Relaxed structures from a DFT study of perovskite CaTiO3 with 2 Er for Ti and 1 O vacancy in 8 formula units; lowest arrangement found, stress-free

They can include metastable forms, forms that only their symmetry keeps from distorting, and reference structures, such as a clean host or a free molecule. Many lattices were held, and may come from another functional. Learned potentials proposed many of the starting structures, and made any amorphous part.

A crystal, started in the perovskite structure (8 Ca, 2 Er, 23 O and 6 Ti atoms), loosely relaxed in PBEsol with the lattice free:
39
Lattice="7.6499 0.0034 -0.0763 0.0035 7.7577 -0.0059 -0.0766 -0.0061 7.9055" pbc="T T T"
O 1.662 6.112 0.004
O 4.005 2 1.38
O 1.346 3.88 1.694
O 3.753 5.048 1.706
O 7.276 0.999 1.911
Er 1.791 1.796 1.911
Ti 1.959 5.769 1.85
Ti 5.74 2.065 2.025
Er 5.764 5.784 1.968
O 2.665 7.523 2.131
O 6.119 3.778 2.458
O 0.201 6.109 2.538
O 5.346 1.617 3.785
Ca 3.899 3.819 3.799
Ca 0.329 4.071 3.884
O 2.186 2.246 3.991
O 5.385 6.325 4.022
O 2.282 5.43 4.061
Ca 7.36 7.753 4.096
Ca 3.64 0.07 4.228
O 7.576 2.314 5.418
O 1.65 7.748 5.537
O 5.311 3.988 5.648
O -0.032 5.613 5.641
Ti 1.891 5.842 5.801
Ti 5.614 5.82 5.849
Ti 1.792 2.029 5.853
Ti 5.707 1.978 5.977
O 6.007 0.139 6.061
O 3.784 1.742 6.149
O 3.772 6.187 6.247
O 2.027 3.888 6.287
Ca 0.086 4.022 7.62
O 1.519 1.533 7.68
O 6.027 2.391 7.738
Ca 3.873 3.784 7.69
Ca 7.552 7.675 7.677
Ca 3.376 0.091 7.768
O 6.049 5.772 7.758

A crystal, started in the perovskite structure (8 Ca, 2 Er, 23 O and 6 Ti atoms), loosely relaxed in PBEsol with the lattice free:
39
Lattice="7.7401 -0.0695 0.0043 -0.0692 7.7857 -0.0381 0.0042 -0.0381 7.901" pbc="T T T"
O 1.421 1.624 0.043
O 5.852 2.34 0.021
Ca -0.012 3.803 0.02
O 2.244 6.36 0.044
O 5.476 5.497 0.11
Ca 0.053 7.41 0.165
O 2.213 3.876 1.259
O 0.063 5.561 1.586
O 6.099 7.646 1.701
Ti 1.937 5.617 1.822
Ti 1.849 1.85 1.874
Ti 5.753 5.763 1.934
Er 5.741 1.95 2.146
O 1.694 0.07 2.257
O 3.921 6.049 2.328
O 3.555 1.977 2.619
O 0.243 2.311 2.642
O 5.72 4.014 2.602
O 1.778 5.327 3.711
Ca 3.742 -0.023 3.931
Ca 7.69 0.152 3.871
Ca 3.848 4.104 3.932
Ca 7.554 4.007 4.095
O 6.326 6.079 4.062
O 5.65 1.265 4.241
O 1.769 0.202 5.239
O 5.485 3.746 5.597
O 4.051 6.093 5.644
O 0.009 2.262 5.745
Er 1.928 5.848 5.838
Ti 5.929 5.907 5.835
O 2.338 3.619 5.88
Ti 5.923 1.914 5.961
Ti 1.991 1.806 6.193
O 3.81 1.496 6.41
O 7.654 5.302 6.357
O 6.172 7.656 6.445
Ca 4.043 3.775 7.528
Ca 4.224 7.458 7.791

A crystal, started in the perovskite structure (8 Ca, 2 Er, 23 O and 6 Ti atoms), loosely relaxed in PBEsol with the lattice free:
39
Lattice="7.656 -0.0713 -0.0069 -0.0717 7.897 0.0162 -0.007 0.0161 7.7697" pbc="T T T"
Ca 7.414 0.149 0.044
O 1.683 1.587 0.029
Ca 7.604 3.709 0.112
O 2.593 6.076 0.269
O 5.429 0.077 1.386
O 3.801 2.297 1.571
O 1.617 3.952 1.69
O 0.163 6.494 1.696
Ti 1.933 1.842 1.932
Ti 5.637 1.899 1.933
O 6.084 3.809 1.977
Ti 1.914 5.794 2.034
Er 5.732 5.927 1.992
O -0.003 1.683 2.146
O 2.328 0.11 2.361
O 3.717 5.641 2.731
Ca 0.103 3.63 3.734
Ca 0.288 7.85 3.728
O 5.33 1.707 3.762
O 2.056 2.337 3.886
O 1.293 5.649 3.924
Ca 3.907 3.709 3.988
O 6.066 6.474 3.995
Ca 3.87 7.676 4.028
O 6.042 3.914 5.27
O 7.612 1.557 5.429
O 2.197 0.067 5.562
Ti 5.77 5.706 5.612
Ti 1.83 1.937 5.745
Ti 5.692 1.801 5.814
O 3.951 5.461 5.78
O 3.8 2.271 6.018
Er 1.716 5.877 6.008
O 5.374 0.015 6.091
O 1.556 3.754 6.277
O 7.189 5.903 6.817
O 6.034 2.163 7.612
Ca 3.643 0.259 7.702
Ca 3.421 3.839 7.698

A crystal, started in the perovskite structure (8 Ca, 2 Er, 23 O and 6 Ti atoms), relaxed in r2SCAN+rVV10 with the lattice free:
39
Lattice="7.713 -0.011 -0.0306 -0.0108 7.9832 -0.003 -0.0306 -0.0027 7.7349" pbc="T T T"
O 6.14 5.515 -0.016
O 2.185 2.674 0.085
Ca 3.894 7.519 0.09
O 1.574 6.212 0.262
O 5.972 7.625 1.534
O 0.267 1.54 1.635
O 3.828 5.708 1.567
Er 5.697 1.773 1.837
Ti 2.007 2.118 1.822
Ti 5.907 5.741 1.842
O 3.566 1.11 1.918
Ti 1.979 5.665 2.004
O 5.629 3.887 2.353
O 0.015 5.607 2.405
O 2.103 3.861 2.525
O 2.159 6.628 3.581
Ca 7.662 7.83 3.554
Ca 7.674 3.566 3.765
O 5.397 6.291 3.842
O 6.1 1.535 3.947
O 1.679 1.629 3.903
Ca 4.035 4.205 3.993
Ca 3.841 0.141 4.097
O 3.912 2.388 5.445
O 6.142 4.107 5.377
O 1.527 3.955 5.513
O 7.537 6.659 5.536
Ti 5.834 5.921 5.613
Ti 1.903 1.978 5.712
Er 1.847 6.065 5.745
Ti 5.726 1.824 5.795
O 3.949 5.702 6.036
O 0.03 1.771 6.131
O 5.402 0.069 6.193
O 2.383 0.236 6.179
Ca 7.659 3.746 7.343
Ca 4.056 4.011 7.528
Ca 7.54 7.844 7.541
O 5.694 2.487 7.57

A crystal, started in the perovskite structure (8 Ca, 2 Er, 23 O and 6 Ti atoms), relaxed in LDA with the lattice free:
39
Lattice="7.6246 -0.0098 -0.033 -0.0096 7.9015 -0.0057 -0.0331 -0.0054 7.615" pbc="T T T"
O 2.164 2.631 0.068
Ca 3.845 7.423 0.088
O 1.557 6.182 0.249
O 3.792 5.632 1.528
O 5.913 7.545 1.507
O 0.246 1.524 1.592
Er 5.618 1.752 1.804
Ti 1.981 2.078 1.814
Ti 5.822 5.679 1.829
O 3.527 1.067 1.888
Ti 1.945 5.606 1.972
O 5.564 3.844 2.334
O 0.022 5.53 2.368
O 2.089 3.816 2.486
O 2.137 6.578 3.521
Ca 7.576 7.753 3.471
Ca 7.589 3.51 3.695
O 1.649 1.616 3.824
O 5.322 6.222 3.765
O 6.06 1.517 3.882
Ca 3.991 4.179 3.934
Ca 3.797 0.14 4.054
O 6.081 4.052 5.282
O 3.866 2.377 5.351
O 1.492 3.912 5.429
O 7.444 6.629 5.428
Ti 5.775 5.854 5.544
Ti 1.883 1.961 5.647
Er 1.814 6.006 5.649
Ti 5.662 1.818 5.702
O 3.899 5.635 5.936
O 5.329 0.07 6.106
O 2.386 0.227 6.063
O 0.031 1.745 6.054
Ca 7.569 3.696 7.231
Ca 3.994 3.968 7.407
Ca 7.433 7.76 7.421
O 5.633 2.501 7.452
O 6.042 5.465 7.574

A crystal, started in the perovskite structure (8 Ca, 2 Er, 23 O and 6 Ti atoms), relaxed in PBEsol with the lattice free:
39
Lattice="7.7019 -0.0075 -0.0297 -0.0071 7.9784 0 -0.0297 0.0001 7.7237" pbc="T T T"
O 6.129 5.51 -0.015
O 2.168 2.662 0.082
Ca 3.871 7.511 0.098
O 1.577 6.25 0.268
O 5.944 7.623 1.533
O 0.251 1.526 1.632
O 3.817 5.696 1.568
Er 5.681 1.776 1.839
Ti 1.989 2.118 1.821
Ti 5.891 5.737 1.835
O 3.554 1.117 1.922
Ti 1.967 5.669 2.005
O 5.623 3.888 2.364
O 0.01 5.616 2.402
O 2.083 3.863 2.517
O 2.15 6.625 3.587
Ca 7.642 7.828 3.553
Ca 7.656 3.579 3.763
O 5.374 6.29 3.841
O 6.093 1.535 3.944
O 1.659 1.641 3.894
Ca 4.031 4.21 3.984
Ca 3.816 0.145 4.093
O 3.9 2.399 5.435
O 6.128 4.109 5.368
O 1.503 3.956 5.518
O 7.515 6.672 5.535
Ti 5.815 5.921 5.606
Ti 1.881 1.976 5.704
Er 1.835 6.068 5.746
Ti 5.698 1.824 5.786
O 3.934 5.694 6.039
O 2.392 0.237 6.145
O 0.021 1.762 6.13
O 5.373 0.072 6.19
Ca 7.628 3.733 7.316
Ca 4.036 4.003 7.512
Ca 7.504 7.84 7.539
O 5.679 2.499 7.561

A crystal, started in the perovskite structure (8 Ca, 2 Er, 23 O and 6 Ti atoms), loosely relaxed in PBEsol with the lattice free:
39
Lattice="7.9467 0.0275 -0.0838 0.0275 7.7468 -0.0054 -0.0834 -0.0054 7.6246" pbc="T T T"
Ca 4.237 0.031 -0.029
O 1.418 1.876 0.167
O 3.895 1.878 1.381
O 7.851 5.743 1.445
O 6.273 0.128 1.478
Ti 5.945 5.84 1.727
Ti 6.128 2.008 1.79
Ti 2.122 2.083 1.876
Er 2.078 5.727 1.858
O 4.082 6.453 1.926
O 5.659 3.967 1.988
O 7.858 2.285 2.235
O 2.287 3.761 2.559
O 2.092 0.967 3.368
Ca 7.772 0.034 3.495
O 5.569 1.685 3.63
Ca 7.898 4.214 3.634
O 6.169 6.08 3.671
Ca 4.253 3.706 3.822
O 1.422 6.073 3.928
Ca 4.158 7.607 3.869
O 3.874 5.468 5.212
O 7.711 1.354 5.324
O 6.183 3.839 5.294
O 1.378 3.803 5.391
Ti 5.954 1.938 5.54
Er 1.892 1.738 5.585
Ti 5.988 5.829 5.628
O 4.002 2.179 5.736
Ti 2.067 5.648 5.674
O 5.584 7.695 5.815
O 7.745 5.957 6.006
O 2.222 7.421 6.352
Ca 7.721 0.099 7.305
Ca 0.024 3.921 7.353
O 6.18 2.226 7.465
Ca 4.164 3.732 7.47
O 2.202 4.94 7.515
O 5.493 5.598 7.473
